A Ga atom (bonded to 4 O; 3.54 Å from the defect) at an O vacancy (charge 0; the missing O was bonded to 2 Ga and 1 Zn; nearest metals Ga at 1.4 Å, Zn at 1.9 Å, Ga at 2.0 Å, Ga at 3.3 Å and Ga at 3.4 Å) in amorphous gallium zinc oxide with an atomic Ga:Zn ratio of 1:1 was studied in LAK on r2SCAN geometries (remark: such values missed their lab check; a learned potential made the glass), where its ⁷¹Ga NMR quadrupolar coupling parameter C_Q equals -9.8 MHz.

Within r2SCAN-D4//ωB97X-D3(BJ), the gas-phase abstraction Sn(CH3)4 + NH2 → Sn(CH2)(CH3)3 + NH3 is found to have a 298 K reaction enthalpy of -20.1 kJ mol⁻¹.

Within PW6B95-D3(BJ)//ωB97X-D3(BJ), V(N(CH3)2)4 + HCOOH → V(N(CH3)2)3(HCOO) + HN(CH3)2 (gas phase) (remark: the same calculation in ωB97M-V missed its lab check on activation energies) is found to have an enthalpy of activation at 298 K (doublet pathway, from separated reactants) of -32.0 kJ mol⁻¹.

the reaction Ir(cod)(Cp)* → Ir(cyclo[CCH2CH2CHCHCH2CH2CH])(Cp)* + H* on Ir(111) precovered with 1.2 (Cp) per nm² (1.61 nm² cell, cod: 1,5-cyclooctadiene) was studied in harmonic transition-state theory on r2SCAN+rVV10//rev-vdW-DF2 (remark: the same calculation in rev-vdW-DF2 missed its lab check on clean surfaces' barriers; may be too fast, as any rise to the separated fragments isn't counted), where its log10 of the forward rate constant in s⁻¹ at 200 °C equals 7.7, its log10 of the forward rate constant in s⁻¹ at 300 °C equals 8.7 and its log10 of the forward rate constant in s⁻¹ at 400 °C equals 9.3.

The Ni_Cu–F_Cu defect pair in copper (Fm-3m) (supercell with 108 lattice sites) was studied in RPBE on rescaled r2SCAN geometries (remark: the same calculation in r2SCAN missed its lab check on indium's pairs in Cu and Ag), where its maximum binding energy among the configurations examined (attraction positive) equals -0.005 eV.

An interstitial oxygen atom (O_i) in B3 aluminium antimonide (charge state 0, 1×10²⁰ defects per cm³) was studied in r2SCAN + T-matrix and Boltzmann transport (remark: this method missed its lab check; rough, as an atom is too loosely held to be harmonic), where its lattice thermal conductivity κL at 200 K equals 33.8 W/m-K, its lattice thermal conductivity κL at 400 K equals 21.1 W/m-K and its lattice thermal conductivity κL at 600 K equals 15.2 W/m-K.

Within DFT (r2SCAN), the complex formed by a nitrogen substitutional on sulfur and a titanium substitutional on molybdenum (NS–TiMo) in molybdenite (molybdenum(IV) sulfide) (P63/mmc) (2H polytype, at the measured lattice, charge -1, Cs symmetry, local vibrational mode: the 3rd highest of 5) is found to have a fraction of the mode's kinetic energy localized on the defect's N atom of 0.91, a squared amplitude of the normalized mass-weighted eigenvector on a Mo atom 1.99 Å from the defect N of 0.03, a squared amplitude of the normalized mass-weighted eigenvector on a Mo atom 1.98 Å from the defect N of 0.02 and an angle between the c axis and the displacement of the defect N atom of 89 degrees.

gaseous Se(OEt) (name: ethoxoselenium) was studied in G0W0@ωB97X-D3(BJ)//ωB97X-D3(BJ) (remark: not checked against measurements), where its BE of occupied level 1 (levels counted from the highest, degeneracies grouped) equals 8.8 eV, its BE of occupied level 2 (levels counted from the highest, degeneracies grouped) equals 9.2 eV, its BE of occupied level 3 (levels counted from the highest, degeneracies grouped) equals 9.5 eV, its BE of occupied level 4 (levels counted from the highest, degeneracies grouped) equals 11.4 eV, its BE of occupied level 5 (levels counted from the highest, degeneracies grouped) equals 12.2 eV and its BE of occupied level 6 (levels counted from the highest, degeneracies grouped) equals 12.3 eV.

An In atom (bonded to 5 O; to 6 O without the defect; 2.51 Å from the defect) at an O vacancy (charge +2; the missing O was bonded to 3 In and 2 Zn; nearest metals In at 2.3 Å, Zn at 2.5 Å, In at 2.5 Å, Zn at 2.5 Å and In at 2.6 Å) in amorphous In-Ga-Zn-O (In:Ga:Zn = 4:1:1) was studied in LAK on r2SCAN geometries (remark: such values missed their lab check, which had only other elements; a learned potential made the glass; includes a lasting rearrangement of the glass), where its C_Q (e²qQ/h) of ¹¹⁵In equals 183 MHz.

the gas-phase dissociative ionization e⁻ + AsMe2(OiPr) → AsMe2⁺ + OiPr + 2 e⁻ was studied in r2SCAN-D4//ωB97X-D3(BJ) (remark: not checked against measurements), where its thermodynamic threshold energy at 0 K equals 10.87 eV.

Al(N(CH3)2)3 adsorbed on Al/Cu-terminated η2-CuAl(001) (axes b < c < a) was studied in detailed balance with unit sticking on r2SCAN+rVV10//rev-vdW-DF2 (remark: the same calculation in rev-vdW-DF2 missed its lab check on binding energies), where its lg(k_des/s⁻¹) at T = 200 °C equals -15.2, its lg(k_des/s⁻¹) at T = 300 °C equals -9.3 and its lg(k_des/s⁻¹) at T = 400 °C equals -5.1.

Within rev-vdW-DF2//r2SCAN+rVV10, the reaction Al* + F* + NH3(g) → Al(NH2)* + HF(g) at a top Al atom (originally bonded to 3 F and 3 O) on fluorinated α-Al2O3 (0001) surface with an F coverage of 10.2 nm⁻² (reconstructed surface, 1.37 nm² cell) (remark: not checked against measurements; the surface has many rebuilt forms, and lower ones may exist) is found to have a reaction energy for uptake of the ligand of 0.00 eV.

CH3CH2I* → C2H5* + I* on Ru(0001) precovered with 11.8 F/nm² (surface cell area 1.02 nm²) was studied in rev-vdW-DF2 (remark: this method missed its lab check on clean surfaces' barriers; the barrier may be far too high, as the path may not begin at the reactant's lowest pose; only an estimate, as no saddle converged), where its activation energy (Ea) relative to the adsorbed reactant state equals 1.97 eV, its transition-state energy referenced to the vapor-phase reactant equals 0.60 eV and its transition-state destabilisation relative to the clean surface, both energies referenced to the gas (positive = less stable) equals 1.92 eV.

Within TASK, a near-interface O vacancy in a-Al2O3/β-Ga2O3(-201) (6.0 Å into the β-Ga2O3 layer from interface 1, site with 4 gallium neighbours) (remark: one site in one model; the same calculation in HSE06 missed its lab check) is found to have a defect transition energy (+2/0) measured upward from the top of the β-Ga2O3 valence band of 2.47 eV.

The reaction NH3(g) + H* → NH2* + H2(g) (exchange with a surface group; the molecule's H atom bonds to the surface group's H atom, and the rest of the molecule stays on the surface) at a surface In atom on otherwise clean InN(11-20) surface (1.40 nm² surface cell) was studied in r2SCAN+rVV10 (remark: the saddle covers only a later part of the step), where its q_Bader of the reacting In atom at the TS equals 1.60 e and its q_Bader of the reacting N atom at the TS equals -1.20 e.

Within r2SCAN molecular dynamics, the recoil ejection of Zn(SH) from the surface of zinc-blende ZnS(110), with one H2S for each top Zn, a third of them split into SH and H (10.83 eV center-of-mass recoil of Zn(SH) along the outward normal, with its Zn atom 2.71 Å below the highest atom and 3 Zn-S bonds to the substrate, cell area 1.22 nm², T = 0 K, one trajectory) is found to have a vertical displacement of Zn(SH) at 92.92 fs of 3.50 Å, a vertical displacement of Zn(SH) at 112.72 fs of 4.03 Å, a vertical displacement of Zn(SH) at 134.72 fs of 4.52 Å, a vertical displacement of Zn(SH) at 161.12 fs of 5.03 Å, a vertical displacement of Zn(SH) at 191.92 fs of 5.53 Å and a vertical displacement of Zn(SH) at 229.32 fs of 6.02 Å.

A chlorine substitutional on antimony (ClSb) in ordered AlSb0.125As0.875 (F-43m) (ordered phase of the alloy) was studied in r2SCAN with HSE06 band edges (remark: a charge may not be stable), where its transition level ε(2+/+) measured from the VBM equals 1.26 eV, its transition level ε(2+/+) measured down from the CBM equals 0.40 eV, its transition level ε(+/0) measured from the VBM equals 1.42 eV and its transition level ε(+/0) measured down from the CBM equals 0.23 eV.

Within CCSD(T)//ωB97X-D3(BJ), the abstraction reaction Ga(CH3)3 + CF3 → Ga(CH2)(CH3)2 + CHF3 in the gas phase is found to have a 298 K reaction enthalpy of -33.3 kJ mol⁻¹.

Within hybrid DFT (HSE06), the complex formed by an aluminum substitutional on hafnium and an oxygen vacancy (AlHf–VO) in baddeleyite-type hafnium dioxide (O site with Hf coordination number 3 and average bond distance 2.08 Å, supercell moment 1 μB for charge +2, 0 μB for charge +1, metastable atomic arrangement for charge +1) (remark: from an extrapolated curve; such barriers missed their lab check, and real ones can be far lower) is found to have a Marcus barrier for electron capture in charge state +2 of 2.35 eV.

Within PBEsol on rescaled r2SCAN geometries, cleavage on the (110) plane of SrO (Fm-3m) (cut between atomic planes 1.82 Å apart, with Sr and O outermost on both sides) (remark: not checked against measurements) is found to have a relaxed work of separation W_sep in the 1×1 surface cell (both surfaces combined) of 2.51 J m-2, an unrelaxed cleavage energy (total for both faces) of 2.89 J m-2 and a maximum traction under rigid separation (estimated at the r2SCAN peak-traction opening) of 16.4 GPa.

The band of the antisymmetric Si-O stretch of O bonded to C and Si (mixed with the skeletal bend at Si bonded to C, N and two O; one mode per cell) at the reacting site after the step N-H* + Si(nPr)(OMe)3 → N-Si(nPr)(OMe)2* + MeOH on β-Si3N4(0001) with 6.0 NH2 and 6.0 NH per nm² (1.5 nm² cell) was studied in DFT (PBEsol) (remark: such values missed their lab check in r2SCAN+rVV10; the product may have lower forms), where its harm. freq. equals 799 1/cm.

the second TS of Si-N bond scission by NH3 in aqueous solution (Si(OH)3-NH2 cluster model of silicon nitride) (3 further explicit waters, etchant at 1 mol/L, associative path; at this point: Si-N breaks) was studied in B3LYP-D4/C-PCM, where its d(Si–N) for the bond to the leaving group equals 2.621 Å and its abs(ν_imag) equals 78 1/cm.

Within rev-vdW-DF2, an ordered monolayer of the sulfonic acid C6H6O3S (R-SO3H → RSO3* + H*, R = phenyl, H* on a surface anion) on unfunctionalized MgO(100) (molecules packed at 3.25 per nm², 2 to a cell) (remark: this kind of calculation missed its lab check) is found to have a height of the monolayer's topmost atom above that of the uncoated surface, excluding hydrogen atoms of 7.2 Å.

The complex formed by an oxygen substitutional on arsenic and a silicon substitutional on gallium (OAs–SiGa) in zinc-blende gallium(III) arsenide (F-43m) (charge 0, Cs symmetry, local vibrational mode: the 2nd highest of 4, an asymmetric As-Si-As stretch) was studied in DFT (r2SCAN), where its ²⁸Si→³⁰Si isotope shift of the harmonic frequency for the defect's Si atom equals -11.3 1/cm and its ν_harm(¹⁸O) − ν_harm(¹⁶O) for isotopic substitution of the defect O equals -0.8 1/cm.

Within LAK ΔSCF on r2SCAN geometries, an O atom (neighbours Ga at 1.81 Å (which has 4 O), Ga at 1.84 Å (4 O), Ga at 2.03 Å (5 O)) in amorphous Ga2O3 (defect-free, quenched sample 7) (remark: not checked against measurements; a learned potential made the glass) is found to have a core-electron binding energy shift ΔCEBE of O 1s from the O mean in the defect-free film of 0.47 eV.

An ordered monolayer of the phosphonic acid C10H6F17O3P (R-PO(OH)2 → RPO3* + H2, R = 1H,1H,2H,2H-perfluorodecyl) on unmodified platinum (111) (molecules packed at 2.5 per nm², 1 to a cell) was studied in optB88-vdW on rev-vdW-DF2 geometries (remark: not checked against measurements; noisy by about 0.05 eV), where its work function of the surface without the monolayer equals 6.00 eV.

Within DFT-LDA, polar orthorhombic (Pca21) Hf0.25Zr0.75O2 with La on 12.5% of the cation sites and compensating vacancies on 3.12% of the O sites (stress-free, one quasi-random Zr21Hf7La4O62 cell, single domain, axis 1 the long one and 3 along the polarization as counted from fluorite) (remark: not checked against measurements; the polar phase is strongly distorted) is found to have a 33 component of the piezoelectric stress tensor e of -0.40 C/m2, a 31 component of the piezoelectric stress tensor e of 0.59 C/m2, a 32 component of the piezoelectric stress tensor e of -0.50 C/m2, a 15 component of the piezoelectric stress tensor e of 0.23 C/m2 and a 24 component of the piezoelectric stress tensor e of 0.80 C/m2.

Within r2SCAN+rVV10, a rearranged form of bare monoclinic ZrO2(001), after replacing 2.8 O per nm² by S (1.07 nm² surface cell) is found to have a modification-induced vacuum level shift, measured against the potential deep inside the slab of 0.54 eV.

Within hybrid DFT (HSE06), the complex formed by a silicon substitutional on aluminum and a nitrogen vacancy (SiAl–VN) in 2H-aluminium nitride (charge +1, spin 1/2, about Cs symmetry, nucleus: N with 1 Si at 1.80 Å and 3 Al at 1.91 to 1.94 Å, 1.8 Å from the atom with the most spin) is found to have a ¹⁴N HFC principal value Aii (lowest in magnitude) of 16.1 MHz, a ¹⁴N principal hyperfine coupling constant (middle by magnitude) of 16.4 MHz, a ¹⁴N HFC tensor principal value of greatest magnitude of 23.5 MHz and a core-polarization contribution to the ¹⁴N isotropic hyperfine coupling constant of -1.96 MHz.

Within HSE06 ΔSCF on r2SCAN+rVV10 geometries, an O atom (in C4H13N2O3Si; bonded to 2 O) of the adsorbed product of the step O-SiH(NMe2)2* + O3 → O-SiH(NMe2)(NMeCH2-OOOH)* (earlier: SiH(NMe2)3 binds at O-H and loses NMe2 as HNMe2) on OH-terminated α-cristobalite SiO2(101) bearing 4.9 single Si–OH groups per square nanometer (adsorbed at a surface density of 0.61 × 10¹⁴ per cm²) (remark: its lab check passed, but had no case like this; the product may have lower forms; less sure, as electrons probably drifted into a level that the hole pulls down) is found to have an EB(O 1s) (adsorbate-free surface E_vac = 0, calibrated to one experimental line) of 540.73 eV and an oxygen 1s core-electron binding energy shift (ΔCEBE) from the same level in the substrate of 2.78 eV.

Within PBE0-D3(BJ)//ωB97X-D3(BJ), the homogeneous gas-phase protolytic reaction between SiHF3 and H2 producing SiH2F2 and HF is found to have a 298 K reaction enthalpy of 140.2 kJ mol⁻¹.

A freestanding 0.45 nm (10-11) film of titanium (P63/mmc) (4 atomic planes, top and bottom Ti-terminated, each 0.37 Å from the next plane inward as cut, 300 K, [1-210] transport direction, from projections on atom-centered spheres) was studied in DFT (r2SCAN) (remark: magnetic here, unlike the bulk, perhaps spuriously; very sensitive to the Fermi level), where its G_layer/G_total (ballistic, layer 1 from the top) equals 25.0 % and its G_layer/G_total (ballistic, layer 2 from the top) equals 25.0 %.